[r2SCAN+rVV10] SnBaOTe in Pnma, T = 600 K: frequency below which phonons contribute 50% of κ_L = 33 cm⁻¹, frequency below which phonons contribute 90% of κ_L = 94 cm⁻¹
[r²SCAN] Al3O4F in Cc, T = 300 K: frequency below which phonons contribute 50% of κ_L = 128 cm⁻¹, frequency below which phonons contribute 90% of κ_L = 313 cm⁻¹
[r²SCAN] RuSe2 in Pa-3, at 300 K: frequency below which phonons contribute 50% of κ_L = 101 cm⁻¹, frequency below which phonons contribute 90% of κ_L = 187 cm⁻¹
[r²SCAN] Zn2Sr3P4 in C2/m, T = 300 K: frequency below which phonons contribute 50% of κ_L = 54 cm⁻¹, frequency below which phonons contribute 90% of κ_L = 134 cm⁻¹
[r²SCAN] PdCa2F6 in Cmce, T = 600 K: frequency below which phonons contribute 50% of κ_L = 62 cm⁻¹, frequency below which phonons contribute 90% of κ_L = 212 cm⁻¹
[r²SCAN] Sr4LiSi4N8F in P4nc, T = 300 K: frequency below which phonons contribute 50% of κ_L = 62 cm⁻¹, frequency below which phonons contribute 90% of κ_L = 346 cm⁻¹
[r²SCAN] Ga5As3S3 in Pmm2, T = 300 K: frequency below which phonons contribute 50% of κ_L = 46 cm⁻¹, frequency below which phonons contribute 90% of κ_L = 103 cm⁻¹
[r²SCAN] Be2ZnS3 in Fdd2, T = 600 K: frequency below which phonons contribute 50% of κ_L = 56 cm⁻¹, frequency below which phonons contribute 90% of κ_L = 109 cm⁻¹
[r²SCAN] strontium pyrotantalate in C2/m, T = 300 K: frequency below which phonons contribute 50% of κ_L = 40 cm⁻¹, frequency below which phonons contribute 90% of κ_L = 209 cm⁻¹
[r²SCAN] ZnCu2SiSe2S2 in C2, T = 600 K: frequency below which phonons contribute 50% of κ_L = 32 cm⁻¹, frequency below which phonons contribute 90% of κ_L = 62 cm⁻¹
[r²SCAN] ZnTm2BaO5 in Pnma, T = 300 K: frequency below which phonons contribute 50% of κ_L = 51 cm⁻¹, frequency below which phonons contribute 90% of κ_L = 149 cm⁻¹
[r2SCAN+rVV10] rock-salt strontium selenide, T = 300 K: frequency below which phonons contribute 50% of κ_L = 83 cm⁻¹, frequency below which phonons contribute 90% of κ_L = 130 cm⁻¹
[r2SCAN+rVV10] Al2Zn3Te6 in R3, T = 300 K: frequency below which phonons contribute 50% of κ_L = 28 cm⁻¹, frequency below which phonons contribute 90% of κ_L = 65 cm⁻¹
[r²SCAN] cesium indium pyrophosphate in P21/c, T = 300 K: frequency below which phonons contribute 50% of κ_L = 47 cm⁻¹, frequency below which phonons contribute 90% of κ_L = 328 cm⁻¹
[r²SCAN] La2Be2O5 in C2/c, at 300 K: frequency below which phonons contribute 50% of κ_L = 106 cm⁻¹, frequency below which phonons contribute 90% of κ_L = 486 cm⁻¹
[r2SCAN+rVV10] Ba3Sb2S7 in C2/c, T = 600 K: frequency below which phonons contribute 50% of κ_L = 27 cm⁻¹, frequency below which phonons contribute 90% of κ_L = 53 cm⁻¹
[r²SCAN] Sm3SbO3 in C2/m, T = 600 K: frequency below which phonons contribute 50% of κ_L = 46 cm⁻¹, frequency below which phonons contribute 90% of κ_L = 138 cm⁻¹
[r²SCAN] NbLi4KO5 in P-1, T = 600 K: frequency below which phonons contribute 50% of κ_L = 67 cm⁻¹, frequency below which phonons contribute 90% of κ_L = 341 cm⁻¹
[r²SCAN] neodymium orthoborate in P-1, T = 300 K: frequency below which phonons contribute 50% of κ_L = 61 cm⁻¹, frequency below which phonons contribute 90% of κ_L = 166 cm⁻¹
[r²SCAN] Ag2Mg3F8 in C2/m, at 300 K: frequency below which phonons contribute 50% of κ_L = 48 cm⁻¹, frequency below which phonons contribute 90% of κ_L = 290 cm⁻¹
[r²SCAN] TaO(AsO4) in P4/n, at 600 K: frequency below which phonons contribute 50% of κ_L = 70 cm⁻¹, frequency below which phonons contribute 90% of κ_L = 323 cm⁻¹
[r²SCAN] SnGa4S7 in Pc, T = 300 K: frequency below which phonons contribute 50% of κ_L = 29 cm⁻¹, frequency below which phonons contribute 90% of κ_L = 121 cm⁻¹
[r2SCAN+rVV10] PdSe2O5 in C2/c, at 600 K: frequency below which phonons contribute 50% of κ_L = 42 cm⁻¹, frequency below which phonons contribute 90% of κ_L = 210 cm⁻¹
[r2SCAN+U] PdNi3Ca3O8 in R-3m, T = 600 K: frequency below which phonons contribute 50% of κ_L = 78 cm⁻¹, frequency below which phonons contribute 90% of κ_L = 209 cm⁻¹
[r²SCAN] fergusonite samarium niobate, T = 300 K: frequency below which phonons contribute 50% of κ_L = 69 cm⁻¹, frequency below which phonons contribute 90% of κ_L = 301 cm⁻¹
[r2SCAN+U+rVV10] elpasolite cesium sodium iron chloride, T = 300 K: frequency below which phonons contribute 50% of κ_L = 36 cm⁻¹, frequency below which phonons contribute 90% of κ_L = 183 cm⁻¹
[r²SCAN] cobalt thiogallate in I-42m, T = 600 K: frequency below which phonons contribute 50% of κ_L = 54 cm⁻¹, frequency below which phonons contribute 90% of κ_L = 110 cm⁻¹
[r2SCAN+U] V3CrZn2O8 in R-3, T = 300 K: frequency below which phonons contribute 50% of κ_L = 75 cm⁻¹, frequency below which phonons contribute 90% of κ_L = 213 cm⁻¹
[r2SCAN+U] ferrobustamite (FeCa5Si6O18), T = 600 K: frequency below which phonons contribute 50% of κ_L = 66 cm⁻¹, frequency below which phonons contribute 90% of κ_L = 503 cm⁻¹
[r2SCAN+U] WCrO4 in Cmmm, T = 600 K: frequency below which phonons contribute 50% of κ_L = 102 cm⁻¹, frequency below which phonons contribute 90% of κ_L = 278 cm⁻¹
[r²SCAN] NaCa2Al2(PO4)2(OH)F4·2H2O in P21/m, T = 300 K: frequency below which phonons contribute 50% of κ_L = 65 cm⁻¹, frequency below which phonons contribute 90% of κ_L = 193 cm⁻¹
[r²SCAN] γ-P3N5 in Imm2, at 300 K: frequency below which phonons contribute 50% of κ_L = 173 cm⁻¹, frequency below which phonons contribute 90% of κ_L = 397 cm⁻¹